Q: What does r2SCAN give for GaInCr4C2 (space group P-6m2, #187)?
A: The mass per unit volume is 6.82 g/cm3, the energy relative to competing phases is 4 meV/atom, the E_coh is 4.35 eV/atom and the DOS at E_F is 0.43 per eV per atom.

Task: estimate the r²SCAN+rVV10 result for lanthanum sesquisulfide (space group R-3c, #167).
Answer: mass per unit volume 4.23 g/cm3 and E_coh 5.97 eV/atom
In the lab, La2S3 (cubic, I-43d) shows a density of 4.9 g/cm³ (298 K). In the lab, La2S3 (phase not stated) shows a cohesive energy of 6.04 eV per atom (heats of formation).

Q: What does r2SCAN give for HfGaN (space group Cccm, #66) (spin-paired calculation)?
A: The mass per unit volume is 10.03 g/cm3, the E_coh is 5.89 eV/atom and the DOS at E_F is 0.275 per eV per atom.

Task: estimate the r²SCAN+U result for molybdenum(VI) oxide (space group I23, #197).
Answer: mass per unit volume 4.47 g/cm3 and energy relative to competing phases -35 meV/atom
In experiments on MoO3 (rhombic, Pnma), the density is 4.7 g/cm³.

Q: What does r2SCAN give for TaMgO3 (space group Pbcn, #60) (spin-paired calculation)?
A: The mass per unit volume is 7.65 g/cm3 and the E_coh is 6.56 eV/atom.

Q: What does r2SCAN give for TlTh3C (space group Pm-3m, #221)?
A: The mass per unit volume is 11.46 g/cm3, the energy relative to competing phases is 26 meV/atom, the E_coh is 5.81 eV/atom and the DOS at E_F is 0.87 per eV per atom.

Q: What does r²SCAN+rVV10 give for InS2 (space group C2/m) (no spin)?
A: The mass per unit volume is 4.34 g/cm3 and the E_coh is 3.50 eV/atom.

Q: What does r2SCAN give for Mn11Nb2Hf5Sc (space group Pm, #6)?
A: The mass per unit volume is 9.23 g/cm3, the energy relative to competing phases is 43 meV/atom, the E_coh is 4.55 eV/atom and the DOS at E_F is 0.71 per eV per atom.

Q: What does r²SCAN+rVV10 give for PtWSe4 (space group P312)?
A: The mass per unit volume is 9.04 g/cm3, the energy relative to competing phases is 10 meV/atom, the E_coh is 4.74 eV/atom and the DOS at E_F is 0.04 per eV per atom.

Task: estimate the r2SCAN result for Sc3SrAs3 (space group R-3c, #167).
Answer: mass per unit volume 4.65 g/cm3, energy relative to competing phases 86 meV/atom, E_coh 4.54 eV/atom and DOS at E_F 0.46 per eV per atom

Task: estimate the r2SCAN result for CoMnGe2 (space group Cmcm, #63).
Answer: mass per unit volume 7.51 g/cm3, energy relative to competing phases 166 meV/atom, E_coh 3.94 eV/atom and DOS at E_F 0.33 per eV per atom

Task: estimate the r²SCAN+rVV10 result for ZrC2N4 (space group Aea2, #41).
Answer: mass per unit volume 4.32 g/cm3, energy relative to competing phases 47 meV/atom and E_coh 6.43 eV/atom

Task: estimate the r²SCAN+rVV10 result for MoSe4 (space group Cccm).
Answer: mass per unit volume 5.85 g/cm3, energy relative to competing phases 186 meV/atom, E_coh 3.63 eV/atom and DOS at E_F 0.45 per eV per atom

Task: estimate the r2SCAN result for Cr3SrSi (space group P2_1/m, #11).
Answer: mass per unit volume 4.57 g/cm3, energy relative to competing phases 110 meV/atom, E_coh 3.49 eV/atom and DOS at E_F 0.22 per eV per atom

Task: estimate the r²SCAN+rVV10 result for InAlSnO4 (space group C2/m).
Answer: mass per unit volume 5.54 g/cm3, energy relative to competing phases 72 meV/atom and E_coh 5.27 eV/atom

Q: What does r²SCAN+rVV10 give for Zn2MnWS6 (space group P3)?
A: The mass per unit volume is 4.72 g/cm3, the energy relative to competing phases is 104 meV/atom, the E_coh is 4.17 eV/atom and the DOS at E_F is 0.05 per eV per atom.

Q: What does r2SCAN give for V5O6 (space group P-1, #2)?
A: The mass per unit volume is 5.24 g/cm3, the energy relative to competing phases is 9 meV/atom and the E_coh is 6.13 eV/atom.

Q: What does r2SCAN give for Ca2Y2O5 (space group P21/m)?
A: The mass per unit volume is 4.48 g/cm3, the energy relative to competing phases is 65 meV/atom and the E_coh is 6.47 eV/atom.

Task: estimate the r²SCAN+U result for Mo4Mg15O21 (space group C2/m, #12).
Answer: mass per unit volume 4.48 g/cm3 and energy relative to competing phases 27 meV/atom

Task: estimate the r2SCAN result for CuGaAlPN4 (space group I-4).
Answer: mass per unit volume 5.04 g/cm3, energy relative to competing phases -1 meV/atom and E_coh 4.86 eV/atom

Q: What does r2SCAN give for Mg2Cr5C3 (space group P21/m)?
A: The mass per unit volume is 4.89 g/cm3, the energy relative to competing phases is 62 meV/atom, the E_coh is 4.31 eV/atom and the DOS at E_F is 0.42 per eV per atom.

Q: What does r²SCAN+rVV10 give for Zr2OSe3 (space group P-3m1, #164)?
A: The mass per unit volume is 5.55 g/cm3, the energy relative to competing phases is 25 meV/atom and the E_coh is 5.92 eV/atom.

Task: estimate the r2SCAN result for BaTi2PdAs4 (space group Cmcm).
Answer: mass per unit volume 6.17 g/cm3, energy relative to competing phases 150 meV/atom, E_coh 4.22 eV/atom and DOS at E_F 0.60 per eV per atom

Task: estimate the r²SCAN+rVV10 result for SnFeNiMgSe4 (space group Pmm2, #25).
Answer: mass per unit volume 5.50 g/cm3, energy relative to competing phases 65 meV/atom, E_coh 3.85 eV/atom and DOS at E_F 0.42 per eV per atom

Q: What does r2SCAN give for Pd6Ni2Sb (space group C2/m, #12)?
A: The mass per unit volume is 11.04 g/cm3, the E_coh is 4.21 eV/atom and the DOS at E_F is 0.574 per eV per atom.

Task: estimate the r2SCAN result for FeRh2Al3 (space group P-3m1).
Answer: mass per unit volume 7.45 g/cm3, E_coh 5.22 eV/atom and DOS at E_F 0.201 per eV per atom

Q: What does PBEsol give for In2B (space group P2_1/m, #11)?
A: The mass per unit volume is 6.70 g/cm3 and the DOS at E_F is 0.33 per eV per atom.

Task: estimate the r2SCAN result for SrCu2Sn2Bi4 (space group P3m1).
Answer: mass per unit volume 7.33 g/cm3, energy relative to competing phases 211 meV/atom, E_coh 2.83 eV/atom and DOS at E_F 0.39 per eV per atom

Q: What does r2SCAN give for AlCr2Ti4C5 (space group P6_3/mmc, #194)?
A: The mass per unit volume is 4.90 g/cm3, the energy relative to competing phases is 4 meV/atom, the E_coh is 6.32 eV/atom and the DOS at E_F is 0.21 per eV per atom.

Q: What does r²SCAN+U give for CoZnSr2O4 (space group P2_1/m, #11)?
A: The mass per unit volume is 5.49 g/cm3 and the energy relative to competing phases is 2 meV/atom.

Task: estimate the r2SCAN result for Ag3InHfO5 (space group Cmc21).
Answer: mass per unit volume 7.73 g/cm3, energy relative to competing phases 59 meV/atom and E_coh 4.78 eV/atom

Task: estimate the r2SCAN result for WZn2O5 (space group P-1, #2) (spin-paired calculation).
Answer: mass per unit volume 6.86 g/cm3 and E_coh 5.09 eV/atom